harmonic transition-state theory on r2SCAN+rVV10//rev-vdW-DF2 gives the reaction Mo((CH3)3CN)Cl* → Mo((CH3)3CN)* + Cl* on Mo(110) (remark: the same calculation in rev-vdW-DF2 missed its lab check on barriers) a log10 k_fwd (s⁻¹) at 200 °C of 8.8, a log10 k_fwd (s⁻¹) at 300 °C of 9.5 and a log10 k_fwd (s⁻¹) at 400 °C of 10.0.